First-principles data

Crystal, Space group, System, Theory, Remark, Result
low quartz (silica), -, "nitrogen in an interstitial position (Nᵢ), q = -2, S = 1/2, approximately C1 symmetry", DD-PBE0 on HSE06 geometries, this charge is never the stable one, net spin on all the N atoms 0.75 electrons; net spin on all the O atoms 0.26 electrons; net spin on all the Si atoms -0.01 electrons
reaction N2* → 2 N* on Si-terminated ZrSi2(021) (axes c < a < b), -, -, harmonic transition-state theory on optB88-vdW//rev-vdW-DF2, the same calculation in rev-vdW-DF2 missed its lab check on barriers, "log10 of the forward rate constant in s⁻¹ (200 °C) 2.3; log10 of the forward rate constant in s⁻¹ (300 °C) 3.9; log10 of the forward rate constant in s⁻¹ (400 °C) 5.0; log10 of the backward rate constant in s⁻¹ (300 °C, per site at unit coverages) -13.8; log10 of the reaction probability per collision from the gas (300 °C) -8.4"
tetragonal (P42/nmc) ZrO2 with Ca on 3.12% of the cation sites and compensating vacancies on 1.56% of the O sites, -, "clamped to the polar phase's (111) plane at +2% biaxial strain, in its own lowest orientation, one quasi-random Zr31CaO63 cell", DFT (PBEsol), "not checked against measurements; the tetragonal cell is distorted, and is tetragonal only on average", mean optical permittivity 5.44
gaseous SiH3(tBu)⁺, -, "doublet, cation of: (tert-butyl)silane", ωB97X-D3(BJ), -, Si-H distance (center to ligand) 1.472 Å; Si-C distance (center to ligand) 2.145 Å; C-Si-H angle 102 degrees; H-Si-H angle 116 degrees
beta-Si3N4, P63/m, "P on Si's site, charge +1, no free-carrier scattering, 1e20 defects/cm³", PBEsol (partly with r2SCAN force constants) + T-matrix and Boltzmann transport, the same calculation in r2SCAN missed its lab check on dopants that give free carriers; the defect's scattering is probably a little low; this method makes the pure crystal's conductivity far too high, lattice thermal conductivity at 300 K (perpendicular to c) 105 W/(m K); lattice thermal conductivity at 300 K (along c) 240 W/(m K)
initially clean bixbyite In₂O₃(111) with 10.1 adsorbed H atoms per nm², -, "reaction H(g) → H(surface), 1.78 nm² supercell", r2SCAN+rVV10, "not checked against measurements; a rebuilt layer, which a real surface needn't reach; electrons probably enter the slab's conduction band, so it's sensitive to the cell and method", mean reaction energy (from zero up to this coverage) -2.57 eV
electron-impact dissociative attachment of TeBr(NH₂) gas forming Te(NH₂) and Br⁻, -, -, ωB97M-V//ωB97X-D3(BJ), not checked against measurements, thermochemical threshold energy at 0 K -1.05 eV
gas-phase dissociation WO2(OH)(OtBu)⁺ → WO(OH)(OtBu)⁺ + O, -, -, ωB97M-V//ωB97X-D3(BJ), not checked against measurements, dissociation energy at 0 K 4.25 eV
aqueous cleavage of the Ge-F bond of [GeF5-F]²⁻ by water (helped by HF), -, "3 further explicit waters, etchant at 1 mol/L, an alternative to the lowest path found, dissociative path", ωB97M-V/C-PCM//B3LYP-D4, this method missed its lab check; continuum solvation is poor at so high a charge, Gibbs energy barrier at 25 °C (largest rise from the reactants or any minimum reached first) 87.5 kJ/mol
isolated neutral Tc–Ir atom pair, -, "lowest electronic state found, classical scattering, repulsive part of the potential, vs. center-of-mass energy", scalar-relativistic LDA, not checked against measurements, momentum-transfer cross section (at 100 eV) 4.75 Å²; momentum-transfer cross section (at 300 eV) 3.28 Å²; momentum-transfer cross section (at 1000 eV) 1.98 Å²; momentum-transfer cross section (at 3000 eV) 1.12 Å²
clean TiN(100) surface, -, "MoOCl4 adsorbed on a full inhibitor layer of pyridine (bound by pyridine → C5H4N* + ½ H2; 4.5 per nm²), surface cell area 1.78 nm²", optB88-vdW//r2SCAN+rVV10, "not checked against measurements; the adsorbed precursor is ionized, so this holds only at about one per cell", molecular adsorption energy (negative if bound) -2.55 eV
gas-phase addition pathway from MoOCl₃ + H₂O to Mo(OH)₂Cl₃, -, -, PW6B95-D3(BJ)//ωB97X-D3(BJ), not checked against measurements, reaction enthalpy at 298 K 2.0 kJ/mol